DFT results

## CaRb$_{2}$Br$_{4}$ (C2/m), tellurium dopant on a bromine site ($\mathrm{Te_{Br}}$) (next to 2 Ca), substitution level 1/20
BEEF-vdW results
remark: doubtful: it includes the strain energy of another functional's geometry
substitution energy E$_{sub}$: 3.0 eV

## Sn$_{3}$Au$_{8}$Ba$_{3}$ (P$\bar{1}$), arsenic dopant on a tin site ($\mathrm{As_{Sn}}$) (5-fold site), substitution level 1/6
DFT (LDA) results
remark: doubtful: it includes the strain energy of another functional's geometry
substitution energy E$_{sub}$: 0.4 eV

## Al$_{4}$CoRhRu$_{2}$ (R3m), copper dopant on a ruthenium site ($\mathrm{Cu_{Ru}}$) (8-fold site), substitution level 1/8
DFT-HSE06 results
remark: doubtful
M$_{tot}$ per cell: 1.998 Bohr magnetons

## NiNaAsO$_{4}$ (R$\bar{3}$)
TM results
largest atomic spin magnetic moment: 1.643 Bohr magnetons

## Sn$_{2}$AuCo$_{3}$(10$\bar{1}$0) slab (P$\bar{3}$m1), t$_{film}$ = 14.9 Å
DFT (LDA) results
work function φ: 4.6 eV

## SrGa2O4 (Ama2), F substituting for O (site 1 of 3), 1 in 24
DFT-HSE06 results
substitution energy E$_{sub}$: 1.3 eV

## Pt3Zn2 (R-3m), (10-11) surface, 9.7 Å film
MACE-MPA-0 (machine-learned potential) results
E$_{surf}$: 1.5 J m-2

## AuBaP (P6$_{3}$/mmc), tin dopant on a phosphorus site ($\mathrm{Sn_{P}}$), with 25% tin
TM results
electronic DOS in a window of about ±0.4 eV centered on the Fermi energy: 0.266 states/eV per atom

## TiNb3Ni4 (I4mm)
DFT-HSE06 results
formation energy per atom: -0.2 eV atom⁻¹

## Al$_{4}$NiCo$_{2}$Rh(10$\bar{1}$0) slab (R$\bar{3}$m), t$_{film}$ = 3.5 Å
DFT-HSE06 results
remark: doubtful: it includes the strain energy of another functional's geometry
E$_{surf}$: 2.3 J m-2

## NbSe$_{2}$IBr (P$\bar{1}$), ultrathin sheet, N = 4 layers
HSE06+D3(BJ) results
electron affinity χ: 3.9 eV

## Ga$_{2}$Fe$_{3}$Nb(10$\bar{1}$0) slab (P$\bar{3}$m1), t$_{film}$ = 7.1 Å
PBEsol+DMFT results
largest paramagnetic-state d-shell local moment at long times: 1.537 Bohr magnetons
maximum instantaneous local moment of a d shell: 2.149 Bohr magnetons
quasiparticle mass renormalisation: 2.732

## Al$_{3}$In$_{3}$P$_{4}$Sb$_{2}$ (P1), neutral antimony interstitial ($\mathrm{Sb_{i}}$), 48-atom simulation cell
DFT-r2SCAN results
greatest distance moved by any host atom: 1.101 Å

## Ti$_{2}$HfSb(001) slab (Cmcm), t$_{film}$ = 3.9 Å
DFT-HSE06 results
electronic DOS in a window of about ±0.2 eV centered on the Fermi energy: 1.125 states/eV per atom

## Zn$_{2}$HgSSe$_{2}$(100) slab (I$\bar{4}$m2), t$_{film}$ = 6.0 Å
AM05 results
electron affinity χ: 3.8 eV

## AgK$_{4}$Cl$_{5}$ (I4)
DFT-HSE06 results
formation energy per atom: -1.8 eV atom⁻¹